Simulation summary

RPBE gives rhombohedral NbZrBSi [R3m] a density of states within about 0.2 eV of the Fermi level of 0.372 states/eV per atom and a mean Fermi velocity of 3.885 10⁵ m/s.
WC predicts that the (110) facet of L10 FeNi [P4/mmm] (8.7 Å thick) has a density of states within about 0.2 eV of the Fermi level of 0.878 states/eV per atom, a spin polarisation near the Fermi level of -54.23 % and a largest spin moment on one atom of 2.899 μB.